Compound; Space group; Case; Theory; Smallest-magnitude principal value of the ¹⁴N hyperfine tensor [MHz]; ¹⁴N A-tensor eigenvalue of intermediate magnitude [MHz]; Largest-magnitude principal value of the ¹⁴N hyperfine tensor [MHz]; Core contribution to A_iso(¹⁴N) [MHz]
beta-Si3N4; P63/m; O_i defect, charge +1, spin 1/2, about C1 symmetry, nucleus: N with 3 Si at 1.75 Å, 2.72 Å from the atom with the most spin; HSE06; 3.14; 3.15; 14.2; -3.49
AlN (aluminum nitride); -; C_Al defect, charge 0, spin 1/2, about Cs symmetry, nucleus: N with 1 C at 1.48 Å and 3 Al at 1.94 to 2.03 Å, 1.48 Å from the atom with the most spin; HSE06; 0.30; -5.00; -5.86; -0.26
wurtzite GaN; P63mc; Mg on Ga's site next to a vacancy of Ga, charge -1, spin 3/2, about C1 symmetry, nucleus: N with 2 Ga at 1.89 Å and 1 Mg at 2.01 Å, with the most spin; HSE06; -1.49; -1.54; 36.1; -12.8